Calculated properties

Within HSE06 on r2SCAN geometries, an O atom (neighbours Ga at 1.81 Å (which has 4 O), Ga at 1.90 Å (3 O), Ga at 1.97 Å (5 O); 3.77 Å from the defect) at an O vacancy holding one H (charge 0; as H on metal; the missing O was bonded to 3 Ga; nearest metals Ga at 1.8 Å, Ga at 1.9 Å, Ga at 2.8 Å, Ga at 2.9 Å and Zn at 3.4 Å) in amorphous Ga-Zn mixed oxide with a molar Ga-to-Zn ratio of 5:1 (remark: not checked against measurements; a learned potential made the glass; the structure isn't a minimum in HSE06; this form is never the stable one in HSE06) is found to have an isotropic component of the ¹⁷O hyperfine tensor of -82.0 MHz, a principal value of A(¹⁷O) with the smallest magnitude of -66.0 MHz, a principal ¹⁷O hyperfine coupling constant of intermediate magnitude of -67.0 MHz and a ¹⁷O HFC tensor principal value of greatest magnitude of -114 MHz.
Within r2SCAN+rVV10 on rescaled PBEsol geometries, the [010]-oriented step edge on the aluminum-terminated (100) face of ruthenium aluminide (RuAl) [Pm-3m, #221] (vicinal (501), terrace width = 14.9 Å, step height = 1 layer, unreconstructed, minimum-energy edge termination (PBEsol, midpoint μ), CN_min = 6 (Al), Al excess vs bulk + terraces = 0.5 atoms/period) (remark: this method missed its lab check) is found to have a step formation energy per period at chemical potentials midway between the elemental limits of 1038 meV, an E_step per unit length (μ midway between the pure-element limits) of 348.2 meV/Å, a formation energy per step period at the chemical potential of elemental ruthenium of 1388 meV and a formation energy per step period at the chemical potential of elemental aluminum of 688 meV.
Within HSE06, Sn on Ga's site next to interstitial F in InGaZnO4 [P2/m] (with its cations ordered, in its lowest form at each charge) (remark: not checked against measurements) is found to have a relaxation volume in charge state +1 with the Fermi level at the valence band maximum of 19.5 Å3 and a defect relaxation volume in charge state +1 at EF = E_CBM of 23.2 Å3.
the gas-phase dissociative ionization e⁻ + CHCl=CHCl → CHCl⁺ + CHCl + 2 e⁻ (parent molecule: (Z)-1,2-dichloroethylene) was studied in r2SCAN-D4//ωB97X-D3(BJ) (remark: a ground state's spin is unsure), where its thermodynamic threshold energy at 0 K equals 15.52 eV.
Within rev-vdW-DF2 with HSE06 band edges, a Ca-for-Ga substitution (CaGa) in gallium(III) nitride (GaN) (chemical potentials referenced to the elemental phases) (remark: not converged with the cell's size; not checked against measurements) is found to have an E_form (EF at midgap) of 1.06 eV and a thermodynamically stable charge state at EF = E_VBM + Eg/2 of -1 e.
Within HISS, an O vacancy with added H near the interface of amorphous Al2O3 on amorphous In3GaZn2O8 (0.4 Å into the amorphous Al2O3 from interface 2) (remark: one site in one model; a metastable level in HSE06; the passivant doesn't stay bonded at the defect; includes a wider rearrangement of the stack; the same calculation in HSE06 missed its lab check) is found to have an ε(+2/+1) − E_VBM, a-In3GaZn2O8 of 1.84 eV.
Si-N hydrolysis in Si(NH2)2F-NHSiH3 (SiN cluster model, aqueous, ethylenediamine-assisted) (3 additional explicit H₂O, etchant at 1 mol L⁻¹, associative reaction path) was studied in LC-ωPBE-D3(BJ)/SMD//B3LYP-D4 (remark: this method missed its lab check; the change with temperature is unreliable; probably overstates the barrier, as another protonated group would leave first; ωB97M-V's Si-N barriers are far below those from measured etch rates), where its log10 of the Eyring rate constant per bond (s⁻¹) at 80 °C and 1 M etchant equals 4.1.
cyclo[CH2CH2CH2CH2CHCH]* + * → cyclo[CH2CH2CH2CHCHCH]* + H* over Cu(111) was studied in optB88-vdW//rev-vdW-DF2 (remark: the same calculation in rev-vdW-DF2 missed its lab check), where its intrinsic activation energy of the surface step, from the adsorbed reactant equals 1.18 eV and its TS energy vs. gas-phase reactant equals 0.47 eV.
Within ωB97X-D3(BJ), gaseous RuHCl⁻ (quartet, anion of: chlorohydridoruthenium) is found to have a Hirshfeld charge of the ruthenium atom of -0.22 e, a Hirshfeld charge of the hydrogen atom of -0.27 e, a Hirshfeld charge of the chlorine atom of -0.51 e, an integrated spin density on the Ru atom (Hirshfeld partitioning) of 2.86, an integrated spin density on the H atom (Hirshfeld partitioning) of 0.03 and an integrated spin density on the Cl atom (Hirshfeld partitioning) of 0.11.
Within harmonic transition-state theory on RPBE//rev-vdW-DF2, the reaction Ti(N(CH3)2)3(Cp)* + H* → Ti(N(CH3)2)3* + CpH* on Si-terminated C54-TiSi2(111) (remark: the saddle is only one stage's, and another may be higher; DFT didn't follow the whole path) is found to have a log10 of the forward rate constant in s⁻¹ at 200 °C, per site at unit coverages of -5.3, a log10 of the forward rate constant in s⁻¹ at 300 °C, per site at unit coverages of -1.8, a log10 of the forward rate constant in s⁻¹ at 400 °C, per site at unit coverages of 0.7 and a lg(k_rev/s⁻¹) at 300 °C, site-normalised, unit coverages of 0.8.
Within transition-state theory on optB88-vdW//r2SCAN+rVV10, RuO4 adsorbed on a full inhibitor layer of 2,2,6,6-tetramethyl-3,5-heptanedione (enol) (bound by Hthd + OH* → C11H19O2* + H2O; 1.4 per nm²), less one molecule per cell, on amorphous SiO2 surface bearing 4.1 OH groups per nm² (simulation cell cross-section 1.45 nm²) (remark: not checked against measurements; one patch of a glass that a learned potential made; the slab has a lower form; with estimated vibrations) is found to have an Arrhenius activation energy of molecular desorption at 250 °C of 0.53 eV, a log10 of the rate constant for non-dissociative desorption in s⁻¹ at 150 °C of 9.0, a log10 of the rate constant for non-dissociative desorption in s⁻¹ at 250 °C of 10.3 and a log10 of the rate constant for non-dissociative desorption in s⁻¹ at 350 °C of 11.1.
Within DD-PBE0 on HSE06 geometries, the O-H pair (O_i–H_i) in monoclinic hafnia (charge 0, spin 1/2, about C1 symmetry, nucleus: Hf with 7 O at 2.04 to 2.24 Å, 4.32 Å from the atom with the most spin) (remark: this charge is never the stable one) is found to have a site spin magnetisation (Voronoi-cell integration) of 0.003 electrons.